Formula	System	Functional	Mean polar displacement of the anions from their fluorite sites [Å]
Sc/V co-substituted Pca2₁ ZrO2 (Sc on 6.25% of cation sites, V on 6.25% of cation sites)	relaxed lattice parameters and positions (zero stress), one Zr28Sc2V2O64 SQS, no configurational averaging	r2SCAN+rVV10	0.224
La-doped polar orthorhombic HfO2 (Pca2₁) with La on 6.25% of cation sites and charge-compensating vacancies on 1.56% of O sites	(111) film, equibiaxial strain +1%, one SQS realization, cell contents Hf30La2O63	r2SCAN+rVV10	0.268